First-principles data

At the PBEsol+DMFT level, a substitutional tin impurity at the iron site in B2 iron monosilicide (Sn doping level: 12.5%) shows a largest lasting moment of a d shell in the paramagnet of 0.526 μB and a largest instantaneous moment of a d shell of 1.745 μB.
According to hybrid DFT (HSE06), La substituting for Ca in BaSrCa2Pt (space group P2/m) (1 in 12) has a density of states within about 0.4 eV of the Fermi level of 0.672 states/eV per atom.